| crystal | space group | case | theory | remark | result |
|---|---|---|---|---|---|
| gaseous AlMe(Me-amd)⁺ | - | singlet, cation of: (N,N'-dimethylacetamidinato)(methyl)aluminium | ωB97X-D3(BJ) | - | distance between the central Al atom and a coordinating C atom 1.907 Å; distance between the central Al atom and a coordinating N atom 1.850 Å; smallest ∠(C–Al–N) 143 °; widest C–Al–N angle 144 °; N–Al–N angle 73 ° |
| N-N bond scission in adsorbed N<sub>2</sub> to give 2 N* on Ni(111) | - | - | optB88-vdW//rev-vdW-DF2 | the same calculation in rev-vdW-DF2 missed its lab check | activation energy from the adsorbed reactant 2.05 eV; transition-state energy referenced to the vapour-phase reactant 1.52 eV |
| bare Mo(110) surface | - | surface Mo atom (bonded to 10 Mo, and to S of the adsorbate; level with the adsorbate-free surface's top heavy atom; one of 3 alike) beside reacted HexSH (split into C6H13S (on Mo) and H (on Mo)), surface coverage 0.89 nm⁻² | r²SCAN ΔSCF on r²SCAN+rVV10 geometries | its lab check passed, but had no case like this; other products may be lower | Mo 3d5/2 XPS peak position on a Fermi-referenced binding-energy scale calibrated with one measured line 227.72 eV; binding energy offset of the molybdenum 3d5/2 photoemission peak from the substrate's own peak -0.17 eV; initial-state contribution to the Mo 3d5/2 core-level shift relative to the substrate peak -0.07 eV; relaxation contribution to the Mo 3d5/2 chemical shift with respect to the substrate peak -0.10 eV |
| the Ca adatom on Ca-terminated CrB-type CaSi(110) | - | ideal cut, lowest-energy termination | RPBE | not checked against measurements; this ideal face wouldn't be stable in equilibrium | effective formation energy for the stoichiometric composition of the bulk at 300 °C, relative to that bulk 0.03 eV |
| gas-phase dissociation Ga(NMe2)2 → Ga(NMe2) + NMe2 | - | - | ωB97M-V//ωB97X-D3(BJ) | not checked against measurements | bond dissociation energy at 0 K 0.95 eV |
| amorphous 4:2:3 indium-gallium-zinc oxide | - | O atom (bonded to 2 In and 1 Ga; 3.11 Å from the defect) at an O vacancy holding two H (charge +2; as one H on metal and a hydroxyl; the missing O was bonded to 2 In and 2 Ga; nearest metals Ga at 1.8 Å, Ga at 2.2 Å, In at 2.4 Å, In at 2.5 Å and Zn at 3.5 Å) | HSE06 on r²SCAN geometries | such values missed their lab check; a learned potential made the glass; the sign means little, as η is near 1 | C_Q (e²qQ/h) of ¹⁷O -2.44 MHz |
| Zr(NMe2)4 adsorbed on fluorinated α-Al2O3(0001), with 15.3 bridging F per nm² | - | coverage 0.73 per nm², intact | ωB97M-V//r²SCAN+rVV10 | not checked against measurements | adsorption energy, defined as E(adsorbate/surface) − E(surface) − E(free adsorbate) -0.64 eV |
| Ta(NtBu)(NEt2)3 adsorbed on fluorinated monoclinic ZrO2(-111), with 18.0 F per nm² | - | coverage 0.56 per nm², intact | r²SCAN+rVV10 | the surface is metastable, as it has a lower form; a bond of the surface opens | net QTAIM charge of the adsorbate 0.41 e; adsorption-induced vacuum level shift -1.73 eV |
| Si0.5Ge0.5(100)-(2×1), with one H on each dimer atom, then modified (added HCl: 0.8 per nm²) | - | recoil ejection of SiH2 from the surface, kick along the outward normal to the group SiH2 as a whole, which has 2 Si-Si bonds to the surface and whose Si lies 1.84 Å below the highest atom, 1.22 nm² cell at 0 K | r²SCAN+rVV10 on r²SCAN geometries | not checked against measurements | energy to remove a neutral SiH<sub>2</sub> fragment to infinity without any relaxation 5.32 eV |
| monoclinic InGaZnO<sub>4</sub> | P2/m | nearest-neighbor O<sub>i</sub>–Al<sub>Zn</sub> pair, Ga and Zn ordered in rows, charge 0, spin 1/2, about C1 symmetry, nucleus: Ga with 4 O at 1.82 to 1.91 Å, 3.43 Å from the atom with the most spin | HSE | this charge is never the stable one | C<sub>Q</sub>(⁶⁹Ga) -31.9 MHz; EFG asymmetry parameter η 0.18; N↑ − N↓ in the atom's Voronoi cell -0.001 electrons; PAW-sphere s spin population of the atom -0.002 electrons; site-projected net spin of p character (PAW sphere) -0.002 electrons; d-orbital spin population in the atom's PAW sphere 0.005 electrons |
| 4H-SiC | - | nearest-neighbor O<sub>i</sub>–B<sub>Si</sub> pair, 4H polytype, charge 0, spin 1/2, on the hexagonal site of Si, about C1 symmetry, nucleus: C with 1 O at 1.44 Å and 3 Si at 1.86 to 1.88 Å, 3.62 Å from the atom with the most spin | PBEsol on HSE06 geometries | - | isotropic ¹³C hyperfine coupling constant 13.8 MHz; axial component b of the carbon-13 hyperfine tensor (A∥ = a + 2b) 3.59 MHz; N↑ − N↓ in the atom's Voronoi cell 0.026 electrons |
| Cr(CO)<sub>6</sub> adsorbed on the clean, buckled-dimer Si(100)-p(2×2) surface | - | molecularly adsorbed at 0.85 per nm² | r²SCAN+rVV10 | - | distortion energy of the surface on adsorption 0.47 eV; adsorbate contribution to the deformation energy 2.52 eV; interaction energy of the strained adsorbate and surface in the distortion/interaction analysis -3.70 eV; ΔE<sub>c</sub>,nl on adsorption (nonlocal dispersion term) -0.44 eV |
| Ta in place of Hf paired with N in place of O at the 180° domain wall on (010) in polar orthorhombic (Pca21) HfO2 | - | no sign change of the tetragonal order parameter at the wall, polar sheets in register, charge 0 defect at (x, y, z) = (0, 0, 0) and (0.25, -0.25, 0.25) of the nonpolar parent cell, 3-fold O site, one such defect every 53 Å² of wall | r²SCAN+rVV10 | not checked against measurements | defect–domain-wall binding energy (positive = attractive) 0.107 eV; abs(E<sub>domain</sub> 1 − E<sub>domain</sub> 2) of the defect 0.485 eV |
| BN adsorbed on Rh(111) | - | - | optB88-vdW//rev-vdW-DF2 | the same calculation in rev-vdW-DF2 missed its lab check | reaction energy to form it from the gases BH<sub>3</sub>, NH<sub>3</sub> and H<sub>2</sub> -0.58 eV |
| clean (-111) facet of m-HfO<sub>2</sub> | - | reaction Hf* + MoF6(g) → [1 Mo in Hf's place, with 2 F adsorbed]* + HfF4(g) at a top Hf atom (originally bonded to 6 O), in-plane supercell area: 1.31 nm2 | r²SCAN+rVV10 | not checked against measurements | ΔE<sub>conv</sub> -2.15 eV |
| SiH3 adsorbed on hydroxylated anatase TiO2(001), with 4.7 terminal OH per nm² | - | coverage 0.78 per nm², intact | r²SCAN+rVV10 | a self-trapped state could be lower; the gap nearly closes, so it's sensitive to the cell and method; the real surface's reconstruction is left out; a bond of the surface opens | shortest adsorbate–surface Si–O distance 1.66 Å; largest change in Si-H bond length on adsorption -0.004 Å |
| CHCHCCHC on the Si-terminated C49-TiSi<sub>2</sub>(021) surface (a < c < b) | - | - | r²SCAN+rVV10//rev-vdW-DF2 | the same calculation in rev-vdW-DF2 missed its lab check | formation energy with CH<sub>4</sub>(g) and H<sub>2</sub>(g) as reference states 6.03 eV |
| Ga<sub>2</sub>O<sub>3</sub> in the amorphous phase | - | O atom (bonded to 3 Ga at 1.85 to 1.94 Å) (the lower in coupling of 2 such), undefected host, quenched structure no. 1 | HSE06 on r²SCAN geometries | such values missed their lab check; a learned potential made the glass; the sign means little, as η is near 1 | C_Q (e²qQ/h) of ¹⁷O 4.31 MHz |
| gas-phase dissociative ionization e⁻ + ZnMeI → ZnMe⁺ + I + 2 e⁻ | - | - | CCSD(T)//ωB97X-D3(BJ) | not checked against measurements | thermochemical reaction threshold ΔE(0 K) 10.74 eV |
| a Ga vacancy near the interface of Al2O3 on GaN(0001) | - | 6.1 Å into the GaN from interface 1, the Ga face, (0001), of GaN against Al2O3, at a site bonded to 4 N | HISS | one site in one model; a metastable level in HSE06; the defect moves or rebonds away from this site; a broken-symmetry spin state; the same calculation in HSE06 missed its lab check | defect transition level (+2/+1) above E<sub>V</sub> of GaN 0.41 eV |
| Gd-doped wurtzite GaN with Gd on 16.7% of cation sites | - | biaxially strained (+2%) (0001) film, single Ga<sub>40</sub>Gd<sub>8</sub>N<sub>48</sub> SQS, coherent polarization reversal through the layered hexagonal phase | r²SCAN+rVV10 | 4f levels left out | volume per cation at the transition state 24.26 Å3; lattice parameter ratio c/a of the transition-state structure 1.482; calculated E<sub>g</sub> (at the transition state) 1.73 eV |
| aqueous conversion of [Ru(C2H4N4)(H2O)5]³⁺ (octahedral, doublet, ligand bound by 1 ring N, protonated at ring N) to [Ru(C2H5N4)(OH)(H2O)4]³⁺ (octahedral, doublet, ligand bound by 1 ring N, protonated at ring N ×2) | - | balanced by liquid water; ligand, in any protonation state: 3-amino-1,2,4-triazole | LC-ωPBE-D3(BJ)/SMD//B3LYP-D4 with no outer waters | not checked against measurements | standard Gibbs free energy change at 25 °C -1.1 kJ mol⁻¹ |
| adsorbate-free Cu(111) paired with AlN(0001) bearing one NH<sub>2</sub> or NH<sub>3</sub> on each surface Al atom in a 3:1 ratio | - | initial uptake of HfCl4 after the inhibitor 3-hexyne (100 Pa; a full layer wherever it stays), gas-phase precursor at a pressure of 10 Pa | transition-state theory on r²SCAN+rVV10 (no better than guessing on published processes) | this method missed its lab check on sticking probabilities; first steps on ideal surfaces, not a film's selectivity; the limits are for a further step that takes 1 s or no time; this approach missed its lab check on selectivity; uptake on Cu(111) is rough | lower limit of the common logarithm of the Cu(111)-to-AlN uptake-rate ratio at 250 °C -10.5; lower limit of the common logarithm of the Cu(111)-to-AlN uptake-rate ratio at 350 °C -11.1; upper limit of log10 of the uptake rate on Cu(111) over that on AlN at 250 °C -0.1; upper limit of log10 of the uptake rate on Cu(111) over that on AlN at 350 °C -0.1 |
| amorphous SiO2 with 4.1 OH per nm² | - | band of the antisymmetric C-H stretch of CH3 bonded to O (4 modes per cell) at the reacting site after the step O-H* + SiPh(OMe)3 → O-SiPh(OMe)2* + MeOH, 1.5 nm² cell | r²SCAN+rVV10 | one small patch, and a learned potential made the glass; the product may have lower forms | mean bond distance of the stretching bonds 1.092 Å; Cartesian force constant of the bonded pair projected onto the bond axis 30.1 eV/Å² |